Calculated properties

According to r2SCAN+rVV10, a freestanding (111)-oriented monoclinic HfO₂ (P21/c) thin film with a thickness of 5 cation layers (adsorbate density 4 H₂O/49 Å² on each face) (remark: not checked against measurements) has a mean bond length of O bound to 3 cations (at the surface) of 2.10 Å, a mean Bader charge of O bound to 3 cations (at the surface) of -1.31 e, a mean bond length of O bound to 4 cations (at the surface) of 2.17 Å, a mean Bader charge of O bound to 4 cations (at the surface) of -1.34 e, a mean bond length of OH bound to 1 cation (at the surface) of 2.11 Å and a mean Bader charge of OH bound to 1 cation (at the surface) of -0.69 e.
At the r2SCAN+rVV10 level, a freestanding (011)-oriented ZrO₂ thin film 8 cation layers thick, cut from the ferroelectric orthorhombic Pca2_1 phase (biaxially strained by +3%, bare surfaces, polar axis [001], surface polarity assigned as cut) (remark: not checked against measurements; the film left that phase as it relaxed, and what it became depends on the search) shows a mean bond length of O bound to 3 cations (at the polarization's positive face) of 2.18 Å and a mean Bader charge of O bound to 3 cations (at the polarization's positive face) of -1.32 e.
At the r2SCAN+rVV10 level, a free-standing (011) film of 8 cation layers cut from monoclinic (P21/c) Hf0.5Zr0.5O2 (Hf and Zr in alternate planes, with 3 H2O taken up on each face per 38 Å² cell) (remark: not checked against measurements; sensitive to the arrangement of H) shows a mean bond length of O bound to 3 cations (at the face with the higher vacuum level) of 2.08 Å, a mean Bader charge of O bound to 3 cations (at the face with the higher vacuum level) of -1.30 e, a mean bond length of OH bound to 1 cation (at the face with the higher vacuum level) of 2.10 Å, a mean Bader charge of OH bound to 1 cation (at the face with the higher vacuum level) of -0.70 e, a mean bond length of OH bound to 2 cations (at the face with the higher vacuum level) of 2.16 Å and a mean Bader charge of OH bound to 2 cations (at the face with the higher vacuum level) of -0.69 e.